Calculations on Ti-site Al at the (113) twin boundary in the C54 phase of TiSi2 (substituting for Ti 2.0 Å from the boundary plane, one solute atom per 0.72 nm², with a the shortest axis and c the longest) with r²SCAN (remark: not checked against measurements) yield a segregation energy from a substitutional site in bulk TiSi2 (negative if bound) of -0.61 eV.
Calculations on Ti substituting for Si at the coincidence interface of C54 TiSi2(001) with Ru(0001) (substituting on the most open Si site, one antisite atom per 0.79 nm², matched at 1:3 surface cells, rotated by 29.9°, Ru strained by 2% and 1.4%, with a the shortest axis and c the longest) with r²SCAN (remark: not checked against measurements; an idealized interface, with no sites tried inside the Ru) yield a segregation energy from a substitutional site in bulk TiSi2 (negative if bound) of -0.23 eV.
Calculations on Ti substituting for Si at the coincidence interface of C54 TiSi2(001) with two sheets of graphene (one antisite atom per 0.59 nm², matched at 1:4 surface cells, rotated by 0.1°, graphene strained by -2.8% and -3.4%, with a the shortest axis and c the longest) with r²SCAN+rVV10 (remark: not checked against measurements; an idealized interface, with no sites tried inside the graphene) yield a segregation energy from a substitutional site in bulk TiSi2 (negative if bound) (most stable site) of -1.84 eV.
Calculations on P substituting for Ti at the coincidence interface of C54 TiSi2(001) with Ti-terminated TiN(111) (substituting on the most open Ti site, one solute atom per 1.38 nm², matched at 7:19 surface cells, rotated by 4.2°, TiN strained by -3.1% and -3.6%, with a the shortest axis and c the longest) with r²SCAN (remark: not checked against measurements; an idealized interface, with no sites tried inside the TiN; the host has moments that may be an artifact; the interface was relaxed in a higher electronic state) yield a segregation energy from a substitutional site in bulk TiSi2 (negative if bound) of -3.68 eV.
With r²SCAN, we obtain for C substituting for Si at the coincidence interface of C54 TiSi2(001) with Si-terminated 3C-SiC(111) (substituting for Si 0.6 Å from the interface plane, one solute atom per 0.59 nm², matched at 3:7 surface cells, rotated by 10.7°, SiC strained by 1.6% and 1%, with a the shortest axis and c the longest) (remark: not checked against measurements; an idealized interface, with no sites tried inside the SiC; the solute relaxes over 1 Å off that site) a segregation energy from a substitutional site in bulk TiSi2 (negative if bound) of -1.77 eV.
With r²SCAN, we obtain for an atom of antimony in place of silicon at the coherent boundary between the (001) face of C54 TiSi2 and the O-terminated (0001) face of α-quartz SiO2 (one solute atom per 0.59 nm², matched at 1:1 surface cells, rotated by 0.1°, SiO2 strained by -2.9% and -3.4%, with a the shortest axis and c the longest) (remark: not checked against measurements; an idealized interface, with no sites tried inside the SiO2) a segregation energy from a substitutional site in bulk TiSi2 (negative if bound) (most stable site) of -1.07 eV.
With r²SCAN, we obtain for As substituting for Si at the coincidence interface of C54 TiSi2(001) with bcc Ta(110) (substituting on the most compressed Si site, one solute atom per 1.18 nm², matched at 6:15 surface cells, rotated by 10.7°, Ta strained by 1.6% and 0.2%, with a the shortest axis and c the longest) (remark: not checked against measurements; an idealized interface, with no sites tried inside the Ta) a segregation energy from a substitutional site in bulk TiSi2 (negative if bound) of 0.32 eV.